## non-crystalline In-Ga oxide of metal composition In:Ga = 1:5, Ga atom (bonded to 5 O at 1.88 to 2.01 Å), defect-free quenched configuration #5
r²SCAN results
remark: such values missed their lab check; a learned potential made the glass
quadrupole interaction constant C_Q of the ⁷¹Ga nucleus: 12.8 MHz
quadrupolar asymmetry parameter η_Q: 0.45

## amorphous Ga2O3, Ga atom (bonded to 4 O; 3.85 Å from the defect) at an O vacancy (charge +2; the missing O was bonded to 3 Ga; nearest metals Ga at 2.1 Å, Ga at 2.2 Å, Ga at 3.0 Å, Ga at 3.1 Å and Ga at 3.3 Å)
LAK on r2SCAN geometries results
remark: such values missed their lab check; a learned potential made the glass
quadrupole interaction constant C_Q of the ⁷¹Ga nucleus: -21.3 MHz